Computed values

Compound & Space group & Case & Method & Remark & Result \\
\hline
gallium zinc oxide (amorphous, 5 Ga per 1 Zn) & - & Ga atom (bonded to 5 O; 3.87 Å from the defect) at an O vacancy (charge +2; the missing O was bonded to 3 Ga and 1 Zn; nearest metals Zn at 2.3 Å, Ga at 2.4 Å, Ga at 2.5 Å, Ga at 2.6 Å and Ga at 3.2 Å) & r2SCAN & not checked against measurements; a learned potential made the glass; includes a lasting rearrangement of the glass; without the cell's charged background, about 0.2 eV higher per unit of positive charge; with the core hole its sign may differ & initial-state Ga 1s binding-energy shift (relative to its element's mean in the defect-free film) -0.01 eV; initial-state Ga 1s binding-energy shift (relative to the same atom without the defect) 0.04 eV \\
amorphous InGaZnO_x (In/Ga/Zn molar ratio 1/3/2) & - & Zn atom (bonded to 3 O; to 4 O without the defect; 3.22 Å from the defect) at interstitial H (charge -1; as a hydroxyl; nearest metals Ga at 2.5 Å, Zn at 2.5 Å, Zn at 2.6 Å, Ga at 2.7 Å and In at 2.9 Å) & HSE06 on r²SCAN geometries & such values missed their lab check; a learned potential made the glass; metals trap two of the electrons, and in HSE06 such forms are almost never as stable as charge +1; includes a lasting rearrangement of the glass & quadrupole coupling C_Q of ⁶⁷Zn 28.2 MHz \\
tetragonal Ta & P4$_2$/mnm & S hopping between interstitial positions & RPBE on rescaled r²SCAN geometries & not checked against measurements & migration barrier for diffusion in three dimensions (without zero-point energy) 1.07 eV; migration barrier for diffusion in three dimensions (with zero-point energy from r2SCAN) 1.05 eV \\
the reaction Al(CH3CH(CH2)CH3)2(CH3O)* → Al(CH3CH(CH2)CH3)(CH3O)* + CH3CH(CH2)CH3* on Al-terminated D023-ZrAl3(110) & - & - & harmonic transition-state theory on RPBE//rev-vdW-DF2 & no saddle, as the path falls straight to the products & log10 of the forward rate constant in s⁻¹ (200 °C) 12.8; log10 of the forward rate constant in s⁻¹ (300 °C) 12.8; log10 of the forward rate constant in s⁻¹ (400 °C) 12.8; log10 of the backward rate constant in s⁻¹ (300 °C, per site at unit coverages) 7.0; log10 of the reaction probability per collision from the gas (300 °C) -1.7 \\
Sn-O bond-breaking step in wet etching of SnO (modeled by the Sn(OH)-OSnOH cluster) by liquid water & - & +3 explicit H2O, pure H2O, hydrolysis & ωB97M-V/C-PCM//B3LYP-D4 & this method missed its lab check; rough, as its top isn't a saddle; the metal has fewer neighbors than in many solids, so may react far more easily than its film; the metal may hold too few waters; ωB97M-V's barriers on metals are below measured ones; forms with a further bridge, which can be much lower, were left out & Gibbs energy barrier at 25 °C (largest rise from the reactants or any minimum reached first) 20.9 kJ/mol; log10 of the Eyring rate per bond in s⁻¹ (25 °C, in pure water) 9.1 \\
SiH$_2$Cl$_2$* → SiHCl$_2$* + H* elementary reaction on Si-terminated PtSi ((011) facet, axes b < a < c) with an F precoverage of 5.1 per nm² & - & supercell area of 1.58 nm² & harmonic transition-state theory on rev-vdW-DF2 & this method missed its lab check on clean surfaces' barriers & log10 of the forward rate constant in s⁻¹ (200 °C) 6.8; log10 of the forward rate constant in s⁻¹ (300 °C) 7.6; log10 of the forward rate constant in s⁻¹ (400 °C) 8.2; log10 of the backward rate constant in s⁻¹ (300 °C, per site at unit coverages) 8.5 \\
6-atom Re nucleus on a Cu(100) substrate & - & most stable of the structures adsorbed flat & r²SCAN+rVV10 & - & shortest Re-Re distance within the cluster 2.30 Å; shortest distance to a surface Cu atom 2.50 Å; net Bader charge on the cluster 0.07 e; net Hirshfeld spin moment on the cluster 0.3 μB; adhesion energy against the free cluster frozen in this shape (positive if bound) 15.66 eV \\
zero-bias junction of FE Hf$_{0.5}$Zr$_{0.5}$O$_2$(001) (Pca2_1) with N-terminated HfN(111) on both sides & - & 8 cation planes thick, ordered alloy, rock-salt HfN strained to fit the film, abrupt single-domain model, polarization counted from cubic fluorite, at the interface that the polarization points away from & r²SCAN+rVV10 & not checked against measurements; the electrode is strained by up to 5.3%; an electrode reconstructed & areal density of contacts from the film's O to the electrode's Hf 7.6 per nm²; shortest length of contacts from the film's O to the electrode's Hf 2.17 Å; mean length of contacts from the film's O to the electrode's Hf 2.20 Å; areal density of contacts from the film's Hf to the electrode's Hf 5.0 per nm²; shortest length of contacts from the film's Hf to the electrode's Hf 3.24 Å; mean length of contacts from the film's Hf to the electrode's Hf 3.68 Å \\
B grain boundary diffusion along the Σ9 (221)[1$\bar{1}$0] symmetric tilt boundary in fcc Rh & - & - & RPBE & the same calculation in r2SCAN missed its lab check & energy of the substitutional B above the most stable state of B there 1.06 eV; energy of the interstitial B above the most stable state of B there 0.00 eV \\
protonolysis reaction Ta(OH)Cl$_4$(g) + H$_2$O(g) → Ta(OH)$_2$Cl$_3$(g) + HCl(g) & - & - & transition-state theory with Eckart tunneling on r²SCAN-D4//ωB97X-D3(BJ) & the same calculation in ωB97M-V missed its lab check on rates & log10 of the rate constant in cm³ molecule⁻¹ s⁻¹ (100 °C, high-pressure limit) -13.1; log10 of the rate constant in cm³ molecule⁻¹ s⁻¹ (200 °C, high-pressure limit) -13.2; log10 of the rate constant in cm³ molecule⁻¹ s⁻¹ (300 °C, high-pressure limit) -13.2; log10 of the rate constant in cm³ molecule⁻¹ s⁻¹ (400 °C, high-pressure limit) -13.2 \\
uncoated TiN(100) substrate & - & ordered monolayer of the phosphonic acid C6H2F5O3P (R-PO(OH)2 → RPO3H* + ½ H2, R = pentafluorophenyl), 1-molecule cell, 2.8 molecules/nm² & BEEF-vdW on rev-vdW-DF2 geometries & not checked against measurements & reaction energy per molecule (from the uncoated surface and the gas, negative if favourable) -2.92 eV; work function of the uncoated surface 3.15 eV \\
NH$_2$NH on Mo(110) in the presence of preadsorbed acac (2.3 ligands/nm²) & - & 1.75 nm² cell, acac: acetylacetonate & r²SCAN+rVV10//rev-vdW-DF2 & the same calculation in rev-vdW-DF2 missed its lab check on clean surfaces; the layer has a lower arrangement that the search missed; the clean surface's cell may differ in width & change in adsorption energy from the clean surface (positive if weaker) 0.38 eV \\
amorphous InGaZnO_x (In/Ga/Zn molar ratio 10/1/1) & - & Ga atom (bonded to 5 O; 3.27 Å from the defect) at an O vacancy with one H 2.6 Å away (charge -1; as H on metal; the missing O was bonded to 3 In; the metals nearest to the vacant site are In at 1.9 Å, In at 2.2 Å, In at 2.3 Å, In at 2.9 Å and Zn at 3.2 Å) & r2SCAN & not checked against measurements; a learned potential made the glass; it may ionize in a larger cell; metals trap two of the electrons, and in HSE06 such forms are almost never as stable as charge +1; without the cell's charged background, about 0.2 eV higher per unit of positive charge; with the core hole its sign may differ & initial-state Ga 1s binding-energy shift (relative to its element's mean in the defect-free film) -0.06 eV; initial-state Ga 1s binding-energy shift (relative to the same atom without the defect) -0.06 eV \\
a free-standing (10-10) film of 6 cation layers cut from wurtzite (P63mc) GaN & - & 2×1 cell, bare, doped with 1 Sc for Ga per 33 Å² cell, dopants in the outermost cation layer & one-shot HSE06 on r²SCAN+rVV10 orbitals and geometries & the same calculation in r2SCAN+rVV10 missed its lab check & segregation energy from the film's middle (negative if favorable) -0.302 eV per Sc \\
a-HfO$_2$/a-SiO$_2$ stack & - & Hf atom (bonded to 6 O at 1.94 to 2.23 Å; 4.2 Å from the defect's centre; 1.1 Å into the amorphous HfO2 from the interface) at interstitial O (charge -2; 1.4 Å into the amorphous SiO2 from the interface) in a stack & PBEsol ΔSCF on HSE06 geometries & atoms' shifts narrowly missed their lab check; one small model of the interface; includes a wider rearrangement of the stack; a lower structure may be missing; the frozen core made Hf's shifts 21% too large in test molecules & core-level Hf 4f binding-energy shift (relative to the same atom without the defect) -0.71 eV; initial-state part of the Hf 4f shift (relative to the same atom without the defect) -0.69 eV; final-state (screening) part of the Hf 4f shift (relative to the same atom without the defect) -0.02 eV \\
second transition state in the aqueous cleavage of the Ge-O bond of Ge(OH)3-OSiH3 (a cluster model of SiGe's oxide) by acid hydrolysis with H3O⁺ & - & 1 further explicit water, etchant at 1 mol/L, associative path; at this point: H transfer & ωB97M-V/SMD//B3LYP-D4 & - & Ge-O Wiberg bond order (bond to the leaving group) 0.51; intrinsic atomic orbital charge on the central Ge 1.76 e; intrinsic atomic orbital charge on the leaving O -0.89 e \\